phosphosilicate glass (PSG) with P:Si = 1:8 (Si32P4O74 model), reaction P=O + HCl → P(Cl)-OH of one molecule with one P=O bond, at one 1.45 Å bond picked for a low transition state and for a low product, with the attacked P bonded to 4 O, and the double bond's O to 1 P, with the molecule beside it, before it reacts; r2SCAN+rVV10 (remark: the glass is a bond-switching model); distance from the attacked P to the double bond's O 1.47 angstrom; P(attacked)–Cl(molecule) distance 3.03 angstrom; r(Cl_mol···H_transferred) 1.36 angstrom; interatomic distance of the transferred H from the double-bond O 1.51 angstrom